Calculated properties

formula; case; theory; remark; core-level C 1s binding-energy shift (relative to C bonded to 2 H and 2 C in gaseous BuPO3H2, 1.52 and 1.53 Å from its heavy neighbours) [eV]; initial-state part of the C 1s shift (relative to C bonded to 2 H and 2 C in gaseous BuPO3H2, 1.52 and 1.53 Å from its heavy neighbours) [eV]; final-state (screening) part of the C 1s shift (relative to C bonded to 2 H and 2 C in gaseous BuPO3H2, 1.52 and 1.53 Å from its heavy neighbours) [eV]
SiO2 (amorphous, dried, strained and exposed Si, free OH: 1.4/nm²); "C atom (bonded to 2 H and 2 C; C-C 1.52 to 1.54 Å) of intact adsorbed BuPO3H2, at a coverage of 0.69/nm²"; r2SCAN ΔSCF on r2SCAN+rVV10 geometries; "not checked against measurements; one small patch, and a learned potential made the glass; the surface is metastable, as it has a lower form; at best metastable, as a reacted form is lower"; 0.57; 1.18; -0.61